Relaxed structures from a DFT study of the etch step (*Ge)3GeBr + HCl(g) → (*Ge)2GeBrCl + *GeH (HCl breaking the Ge-Ge back bond) on Ge(111), with one Br on each top Ge atom

They can include metastable forms and reference structures, such as a clean host or a free molecule. Learned potentials proposed many of the starting structures, and made any amorphous part.

A slab (Br9ClGe54H10), relaxed in r2SCAN+rVV10 with the first 27 atoms held:
74
Lattice="11.9997 0 0 -5.9999 10.3921 0 0 0 27.5" pbc="T T F"
H 0 0 6
H 4 0 6
H 8 0 6
H -2 3.464 6
H 2 3.464 6
H 6 3.464 6
H -4 6.928 6
H 0 6.928 6
H 4 6.928 6
Ge 0 0 7.541
Ge 4 0 7.541
Ge 8 0 7.541
Ge -2 3.464 7.541
Ge 2 3.464 7.541
Ge 6 3.464 7.541
Ge -4 6.928 7.541
Ge 0 6.928 7.541
Ge 4 6.928 7.541
Ge 0 2.309 8.358
Ge 4 2.309 8.358
Ge 8 2.309 8.358
Ge -2 5.773 8.358
Ge 2 5.773 8.358
Ge 6 5.773 8.358
Ge -4 9.237 8.358
Ge 0 9.237 8.358
Ge 4 9.237 8.358
Ge 0.003 2.308 10.794
Ge 4.002 2.308 10.794
Ge 8.002 2.308 10.794
Ge -1.997 5.772 10.794
Ge 2.002 5.772 10.794
Ge 6.003 5.772 10.794
Ge -3.997 9.237 10.794
Ge 0.002 9.236 10.794
Ge 4.003 9.236 10.794
Ge 2.004 1.152 11.617
Ge 6.004 1.153 11.614
Ge 10.004 1.152 11.615
Ge 0.004 4.616 11.615
Ge 4.004 4.616 11.614
Ge 8.004 4.616 11.615
Ge -1.996 8.08 11.615
Ge 2.004 8.08 11.616
Ge 6.005 8.08 11.614
Ge 2.005 1.151 14.067
Ge 6.004 1.152 14.063
Ge 10.007 1.152 14.064
Ge 0.006 4.613 14.064
Ge 4.005 4.612 14.063
Ge 8.005 4.615 14.064
Ge -1.996 8.08 14.064
Ge 2.005 8.078 14.066
Ge 6.008 8.08 14.063
Ge -1.994 3.46 14.849
Ge 6.008 3.46 14.848
Ge -3.993 6.923 14.849
Ge 0.005 6.922 14.843
Ge 4.009 6.922 14.841
Ge -1.993 10.387 14.85
Ge 2.007 10.389 14.842
Ge 2.007 3.46 14.851
Ge -5.993 10.387 14.851
Br 8.011 0.015 17.155
Br -1.988 3.458 17.155
Br 2.012 3.464 17.157
Br 6.01 3.458 17.155
Br -3.989 6.923 17.156
Br -0.004 6.912 17.157
Br 4.024 6.914 17.153
Br -5.994 10.382 17.158
Br -1.983 10.383 17.156
H 1.995 8.113 18.856
Cl 2.015 8.068 20.14

A slab (Br9ClGe54H10), relaxed in r2SCAN+rVV10 with the first 27 atoms held:
74
Lattice="11.9997 0 0 -5.9999 10.3921 0 0 0 27.5" pbc="T T F"
H 0 0 6
H 4 0 6
H 8 0 6
H -2 3.464 6
H 2 3.464 6
H 6 3.464 6
H -4 6.928 6
H 0 6.928 6
H 4 6.928 6
Ge 0 0 7.541
Ge 4 0 7.541
Ge 8 0 7.541
Ge -2 3.464 7.541
Ge 2 3.464 7.541
Ge 6 3.464 7.541
Ge -4 6.928 7.541
Ge 0 6.928 7.541
Ge 4 6.928 7.541
Ge 0 2.309 8.358
Ge 4 2.309 8.358
Ge 8 2.309 8.358
Ge -2 5.773 8.358
Ge 2 5.773 8.358
Ge 6 5.773 8.358
Ge -4 9.237 8.358
Ge 0 9.237 8.358
Ge 4 9.237 8.358
Ge 0.003 2.308 10.794
Ge 4.002 2.308 10.794
Ge 8.003 2.308 10.794
Ge -1.997 5.772 10.794
Ge 2.002 5.772 10.794
Ge 6.003 5.772 10.794
Ge -3.997 9.236 10.794
Ge 0.002 9.236 10.794
Ge 4.002 9.236 10.794
Ge 2.004 1.152 11.616
Ge 6.004 1.152 11.615
Ge 10.004 1.152 11.616
Ge 0.004 4.616 11.616
Ge 4.004 4.616 11.615
Ge 8.004 4.617 11.614
Ge -1.996 8.08 11.616
Ge 2.004 8.08 11.616
Ge 6.004 8.081 11.615
Ge 2.005 1.151 14.065
Ge 6.006 1.151 14.065
Ge 10.006 1.152 14.065
Ge 0.005 4.616 14.065
Ge 4.005 4.615 14.065
Ge 8.007 4.616 14.062
Ge -1.995 8.079 14.065
Ge 2.005 8.079 14.065
Ge 6.007 8.08 14.064
Ge -1.993 3.46 14.849
Ge 2.006 3.46 14.847
Ge 6.008 3.46 14.844
Ge -3.993 6.924 14.849
Ge 0.007 6.924 14.849
Ge 4.008 6.924 14.846
Ge -5.993 10.388 14.848
Ge -1.993 10.387 14.846
Ge 2.008 10.388 14.847
Br 2.009 3.459 17.157
Br 6.026 3.469 17.153
Br 9.994 3.46 17.155
Br 0.008 6.921 17.159
Br 4.012 6.922 17.154
Br 8.002 6.911 17.155
Br -5.989 10.387 17.157
Br -1.989 10.385 17.156
Br 2.012 10.384 17.156
Cl 8.139 4.68 20.243
H 7.158 3.981 20.672

A slab (Br9ClGe54H10), relaxed in r2SCAN+rVV10 with the first 27 atoms held:
74
Lattice="11.9997 0 0 -5.9999 10.3921 0 0 0 27.5" pbc="T T F"
H 0 0 6
H 4 0 6
H 8 0 6
H -2 3.464 6
H 2 3.464 6
H 6 3.464 6
H -4 6.928 6
H 0 6.928 6
H 4 6.928 6
Ge 0 0 7.541
Ge 4 0 7.541
Ge 8 0 7.541
Ge -2 3.464 7.541
Ge 2 3.464 7.541
Ge 6 3.464 7.541
Ge -4 6.928 7.541
Ge 0 6.928 7.541
Ge 4 6.928 7.541
Ge 0 2.309 8.358
Ge 4 2.309 8.358
Ge 8 2.309 8.358
Ge -2 5.773 8.358
Ge 2 5.773 8.358
Ge 6 5.773 8.358
Ge -4 9.237 8.358
Ge 0 9.237 8.358
Ge 4 9.237 8.358
Ge 0.002 2.308 10.794
Ge 4.003 2.308 10.794
Ge 8.003 2.308 10.794
Ge -1.997 5.772 10.794
Ge 2.003 5.772 10.794
Ge 6.003 5.772 10.794
Ge -3.997 9.235 10.794
Ge 0.003 9.236 10.794
Ge 4.003 9.236 10.794
Ge 2.004 1.152 11.614
Ge 6.004 1.152 11.615
Ge 10.004 1.152 11.616
Ge 0.004 4.616 11.614
Ge 4.004 4.616 11.615
Ge 8.004 4.616 11.614
Ge -1.996 8.08 11.614
Ge 2.005 8.08 11.616
Ge 6.004 8.08 11.616
Ge 2.004 1.15 14.063
Ge 6.007 1.148 14.064
Ge 10.006 1.15 14.066
Ge 0.003 4.616 14.063
Ge 4.004 4.617 14.064
Ge 8.007 4.616 14.064
Ge -1.995 8.076 14.063
Ge 2.005 8.079 14.066
Ge 6.005 8.079 14.066
Ge -1.993 3.458 14.849
Ge 2.005 3.46 14.84
Ge 6.007 3.459 14.84
Ge -3.994 6.923 14.85
Ge 0.007 6.924 14.85
Ge -1.994 10.385 14.841
Ge 4.007 6.924 14.851
Ge -5.993 10.387 14.851
Ge 2.008 10.387 14.851
Br -1.986 3.458 17.156
Br 2.002 3.463 17.153
Br 6.034 3.471 17.156
Br -3.987 6.925 17.156
Br 0.011 6.922 17.156
Br 4.012 6.917 17.157
Br -5.982 10.389 17.157
Br -1.989 10.38 17.153
Br 2.008 10.388 17.158
H 4.093 2.377 18.898
Cl 3.995 2.283 20.176

A slab (Br9ClGe54H10), relaxed in r2SCAN+rVV10 with the first 27 atoms held:
74
Lattice="11.9997 0 0 -5.9999 10.3921 0 0 0 27.5" pbc="T T F"
H 0 0 6
H 4 0 6
H 8 0 6
H -2 3.464 6
H 2 3.464 6
H 6 3.464 6
H -4 6.928 6
H 0 6.928 6
H 4 6.928 6
Ge 0 0 7.541
Ge 4 0 7.541
Ge 8 0 7.541
Ge -2 3.464 7.541
Ge 2 3.464 7.541
Ge 6 3.464 7.541
Ge -4 6.928 7.541
Ge 0 6.928 7.541
Ge 4 6.928 7.541
Ge 0 2.309 8.358
Ge 4 2.309 8.358
Ge 8 2.309 8.358
Ge -2 5.773 8.358
Ge 2 5.773 8.358
Ge 6 5.773 8.358
Ge -4 9.237 8.358
Ge 0 9.237 8.358
Ge 4 9.237 8.358
Ge 3.999 2.236 10.73
Ge -0.005 2.324 10.795
Ge 8.009 2.323 10.795
Ge -1.999 5.784 10.791
Ge 2.025 5.767 10.802
Ge 5.977 5.763 10.802
Ge -4.033 9.201 10.818
Ge 0.036 9.204 10.818
Ge 4.003 9.255 10.813
Ge 4.002 4.506 11.515
Ge 1.998 1.142 11.561
Ge 6.006 1.144 11.56
Ge 10.004 1.171 11.647
Ge 0.006 4.64 11.61
Ge 8.001 4.639 11.611
Ge -1.996 8.087 11.626
Ge 2.058 8.067 11.708
Ge 5.949 8.064 11.71
Ge 4.012 4.591 13.926
H 4.018 6.136 13.917
Ge 2.051 1.264 13.981
Ge 5.966 1.256 13.98
Ge 10.005 1.216 14.111
Ge -0.003 4.692 14.059
Ge 8.015 4.691 14.06
Ge -1.994 8.141 14.079
Ge 2.013 8.179 14.206
Ge 6.006 8.19 14.207
Ge 4.007 0.072 14.82
Ge 7.922 0.144 14.823
Ge 0.095 0.155 14.828
Ge 2.001 3.549 14.812
Ge 6.019 3.538 14.811
Ge -1.992 3.535 14.859
Ge -3.99 6.989 14.898
Ge 0.006 6.989 14.898
Ge 4.011 7.653 15.596
Cl 4.031 5.755 16.614
Br 0.483 0.389 17.084
Br 7.527 0.384 17.078
Br 6.086 3.448 17.118
Br 1.929 3.465 17.117
Br -1.995 10.389 17.123
Br -1.991 3.52 17.168
Br 7.967 6.949 17.206
Br 0.054 6.952 17.206
Br 4.004 8.73 17.636

A slab (Br9ClGe54H10), relaxed in r2SCAN+rVV10 with the first 27 atoms held:
74
Lattice="11.9997 0 0 -5.9999 10.3921 0 0 0 27.5" pbc="T T F"
H 0 0 6
H 4 0 6
H 8 0 6
H -2 3.464 6
H 2 3.464 6
H 6 3.464 6
H -4 6.928 6
H 0 6.928 6
H 4 6.928 6
Ge 0 0 7.541
Ge 4 0 7.541
Ge 8 0 7.541
Ge -2 3.464 7.541
Ge 2 3.464 7.541
Ge 6 3.464 7.541
Ge -4 6.928 7.541
Ge 0 6.928 7.541
Ge 4 6.928 7.541
Ge 0 2.309 8.358
Ge 4 2.309 8.358
Ge 8 2.309 8.358
Ge -2 5.773 8.358
Ge 2 5.773 8.358
Ge 6 5.773 8.358
Ge -4 9.237 8.358
Ge 0 9.237 8.358
Ge 4 9.237 8.358
Ge -0.054 9.268 10.731
Ge 0.013 2.301 10.791
Ge 3.994 2.347 10.817
Ge 8.02 2.306 10.796
Ge -1.987 5.758 10.796
Ge 2.01 5.791 10.802
Ge 6.02 5.762 10.812
Ge -4.037 9.223 10.817
Ge 3.988 9.219 10.802
Ge 1.914 8.132 11.514
Ge 2.01 1.148 11.626
Ge 10.023 1.139 11.611
Ge 6.002 1.156 11.563
Ge 0.025 4.606 11.611
Ge -2.001 8.081 11.562
Ge 8.02 4.607 11.65
Ge 4.021 4.663 11.701
Ge 5.97 8.042 11.701
H 3.312 7.319 13.926
Ge 1.974 8.095 13.927
Ge 6.077 1.063 13.984
Ge -1.887 8.06 13.984
Ge 2.057 1.123 14.079
Ge 10.073 1.122 14.06
Ge 0.065 4.572 14.06
Ge 8.058 4.584 14.116
Ge 4.097 4.561 14.196
Ge 6.095 8.03 14.195
Ge 6.095 3.31 14.831
Ge -3.824 6.923 14.831
Ge 0.068 6.876 14.816
Ge -1.93 10.351 14.821
Ge 2.081 10.355 14.817
Ge -1.929 3.423 14.861
Ge 2.06 3.428 14.896
Ge -5.938 10.36 14.896
Ge 4.626 6.565 15.554
Cl 2.998 7.489 16.616
Br 4.011 0 17.124
Br 8.063 0.051 17.123
Br 6.127 2.826 17.081
Br -0.027 6.849 17.123
Br -3.394 7.153 17.081
Br -1.929 3.425 17.169
Br 2.066 3.481 17.204
Br 6.017 10.326 17.204
Br 5.605 5.999 17.562
